{"formula": "α-Al2O3", "sg": "R-3c, No. 167", "case": "point defect Ge_Al, charge 0, spin 1/2, about C3 symmetry, nucleus: Al with 6 O at 1.84 to 1.98 Å, 2.85 Å from the atom with the most spin, mean of 3 alike", "xc": "PBEsol on HSE06 geometries", "remark": "this charge is never the stable one; the isotropic part lacks core polarization", "²⁷Al isotropic hyperfine coupling constant [MHz]": -3.85, "axial hyperfine coupling constant b of ²⁷Al with A∥ = a + 2b [MHz]": 0.43}
{"formula": "wurtzite AlN", "sg": "P63mc", "case": "Si on N's site, charge +2, spin 3/2, about C3v symmetry, nucleus: Al with 4 N at 1.86 to 1.90 Å, 4.9 Å from the atom with the most spin, mean of 6 alike", "xc": "DD-PBE0 on HSE06 geometries", "remark": "the isotropic part lacks core polarization", "²⁷Al isotropic hyperfine coupling constant [MHz]": 2.30, "axial hyperfine coupling constant b of ²⁷Al with A∥ = a + 2b [MHz]": 0.58}